Calculated properties

crystal; symmetry; system; functional; remark; result; experiment
ReSi; P213; (321) surface; r2SCAN; -; surface energy 2.64 J/m²; -
Ti2V4O9; P-3c1; gap: own, wavelength: 1200, thickness: 50; r2SCAN+U with independent particles and r2SCAN+U's gap; -; "spread of the onset of absorption between polarisations 0.13 eV; absorption coefficient at 1200 nm 4.83 per μm; limiting solar efficiency of a film 50 nm thick 23.8 %; electronic permittivity by independent particles 9.67"; -
AuAsS; P21; -; rev-vdW-DF2; -; "density 7.55 g/cm³; energy above competing phases 169 meV/atom; states at Fermi level 0.07 per eV per atom"; -
Ca2YSe3; P-3m1; -; r2SCAN+rVV10; -; "shear modulus 42 GPa; Young's modulus 103 GPa"; -
Y5Se7; C2/m; -; PBEsol; -; bulk modulus 70 GPa; -
(CH8N5)(C4N5); P21; -; PBEsol; -; net magnetic moment 0.00 μB per atom; -
MnAl2; I4/mmm; -; r2SCAN; -; Young's modulus 147 GPa; -
Hf2IrGe; P21/m; (100) slab; r2SCAN; -; work function 4.20 eV; -
Ba2SiSe4; P21/m; -; r2SCAN; -; formation energy -1.71 eV per atom; -
Ga2SiSe; I-42d; -; the Wannier-Mott model (on r2SCAN's masses and permittivity); by the Wannier-Mott model; computed binding energy of the exciton that the optical gap counts 0.01 eV; -
MgPdF6; R-3; -; r2SCAN; -; "shear modulus 33 GPa; Young's modulus 77 GPa"; -
kesterite-type copper zinc tin sulfide; -; -; HSE06; -; "computed least direct gap 1.43 eV; computed band gap with spin-orbit coupling 1.43 eV; density 4.51 g/cm³; energy above competing phases -19 meV/atom"; density 4.56 g/cm³ (kesterite)